[LDA] Cr₄VTe₈ [P-3m1]: density of states within about 0.4 eV of the Fermi energy = 0.647 states/eV per atom, spin polarisation near the Fermi level = 68.17 %, max. atomic spin moment ms = 3.019 Bohr magnetons
[r2SCAN+SOC] Ta₃Mo₄ [R-3m], (0001) facet, 13.0 Å film: work function = 3.9 eV
[PBEsol] fergusonite LaNbO₄, niobium-site selenium (Se_{Nb}), 1 in 4: substitution energy E_sub = 8.0 eV
[r2SCAN+SOC] BaPdGe₂ [R-3m] (remark: doubtful: it includes the strain energy of another functional's geometry): formation energy = -0.7 eV atom⁻¹
[HSE06] NbW₃Mo₂ [Imma], (110) facet, 4.0 Å film: density of states within about 0.2 eV of the Fermi energy = 0.757 states/eV per atom
[PET-OMat-S (machine-learned potential)] Sr₃Ga₈ [P-1], neutral gallium vacancy defect (Vac_{Ga}) (site 2 of 4), 44-atom cell, Ga-rich: defect formation energy = 1.6 eV
[vdW-DF3-opt2] CV₂ [P-3m1], vanadium-site tin (Sn_{V}), 5.56% Sn (remark: doubtful: the average over energy may be far from the value at the Fermi level itself, and can even change the other way): density of states within about 0.4 eV of the Fermi energy = 0.592 states/eV per atom
[PBEsol+D3] ordered HgSe₀.₂Te₀.₈ [Cm], (010) facet, 6.8 Å film: IP = 5.0 eV
[MACE-MPA-0 (machine-learned potential)] Au₃Ag₂In₂ [C2/m]: lowest zone-centre optic mode frequency (negative when imaginary) = 35.40 cm⁻¹
[r2SCAN] CoPSe [P2₁3], neutral cobalt antisite on the selenium site (Co_{Se}), 48-atom cell (remark: doubtful): cell spin magnetic moment = 1 Bohr magnetons, max. atomic spin moment ms = 1.763 Bohr magnetons
[mBEEF] Ba4B2N4O [Cmce], Sr substituting for Ba (10-fold site), 1 in 16: computed largest eigenvalue gap in the neighborhood of the Fermi level = 3.470 eV, computed HOMO-LUMO gap = 3.470 eV
[r2SCAN] MgBeZnTe3 [P3m1], (11-20) surface, 6.4 Å film: CBM depth below vacuum = 3.6 eV
[r2SCAN] Sc₅AsTe₅ [C2/m], neutral tellurium antisite on the scandium site (Te_{Sc}) (site 1 of 3), 33-atom cell: average outward relaxation of the first-neighbor shell around the defect = 0.253 Å, maximum displacement of a host atom from its unrelaxed position = 1.003 Å
[r2SCAN] SiGe [Imm2], Sn substituting for Ge (next to 4 Si), 1 in 16: substitution energy E_sub = 0.5 eV
[optB86b-vdW] Hf3Zr5Au8In4 [Amm2] (remark: doubtful: it includes the strain energy of another functional's geometry): formation energy = -0.5 eV atom⁻¹
[r2SCAN] HfAg₃S₄ [P-43m]: lattice parameter a = 6.108 Å